[PBEsol ΔSCF on r2SCAN+rVV10 geometries] pristine (001) facet of m-HfO2, C atom (bonded to H and 2 C, and to Hf of the surface; one of 2 alike) of intact adsorbed Ru(EtCp)2, adsorption density 0.95 nm⁻² (remark: not checked against measurements; the surface is metastable, as it has a lower form; partly dissociated, with a bond stretched by over 18%; a bond of the surface opens): core-level C 1s binding-energy shift (relative to C bonded to H, 2 C and Ru in gaseous Ru(EtCp)2, a mean over 2 such atoms) = -0.10 eV
[HSE06 ΔSCF on r2SCAN+rVV10 geometries] SiO2(101) (α-cristobalite, single SiOH: 4.9 nm⁻²), C atom (in C8H17N2Ni; bonded to 3 H and C; 1.1 Å above the adsorbate-free surface's top heavy atom) of the adsorbed product of the step O-H* + Ni(iPr-amd)2 → O-Ni(iPr-amd)* + HiPr-amd (iPr-amd = N,N'-diisopropylacetamidinato), adsorption density 0.61 nm⁻² (remark: not checked against measurements; the product may have lower forms): core-level C 1s binding-energy shift (relative to C bonded to 4 H in gaseous CH4) = -0.96 eV
[r2SCAN ΔSCF on HSE06 geometries] SiO2/4H-SiC(11-20), C atom (bonded to 4 Si at 1.83 to 1.90 Å; 3.1 Å from the defect's centre; 2.2 Å into the 4H-SiC from the interface) at Si on C's site (charge 0; 3.7 Å into the 4H-SiC from the interface) in a stack (remark: atoms' shifts narrowly missed their lab check; one small model of the interface): core-level C 1s binding-energy shift (relative to the same atom without the defect) = -0.04 eV
[r2SCAN ΔSCF on r2SCAN+rVV10 geometries] hydroxylated α-Al2O3(0001) surface with 15.3 bridging OH groups per nm², C atom (in a molecule with no bond to the surface; bonded to N and 3 C; one of 2 alike) of intact adsorbed SiH2(NHtBu)2, adsorption density 0.73 nm⁻² (remark: not checked against measurements): core-level C 1s binding-energy shift (relative to C bonded to N and 3 C in gaseous SiH2(NHtBu)2) = -0.77 eV, initial-state part of the C 1s shift (relative to C bonded to N and 3 C in gaseous SiH2(NHtBu)2) = -0.03 eV, final-state (screening) part of the C 1s shift (relative to C bonded to N and 3 C in gaseous SiH2(NHtBu)2) = -0.74 eV
[HSE06 ΔSCF on r2SCAN+rVV10 geometries] pristine (-111) facet of m-ZrO2, C atom (bonded to N and 3 C; one of 2 alike) of intact adsorbed SiH2(NHtBu)2, adsorption density 0.75 nm⁻² (remark: not checked against measurements): core-level C 1s binding-energy shift (relative to C bonded to N and 3 C in gaseous SiH2(NHtBu)2) = -0.34 eV
[PBEsol ΔSCF on r2SCAN+rVV10 geometries] bare Si(100), with buckled dimers (p(2×2)), C atom (in C12H29N3Ta; bonded to 3 H and C; 4.4 Å above the adsorbate-free surface's top heavy atom; one of 5 alike) of reacted Ta(NtBu)(NEt2)3 (split into C12H29N3Ta (on Si) and C4H10N (on Si)), coverage 0.42 per nm² (remark: not checked against measurements; other products may be lower): core-level C 1s binding-energy shift (relative to C bonded to 3 H and C in gaseous Ta(NtBu)(NEt2)3, a weighted mean over 9 such atoms) = 0.62 eV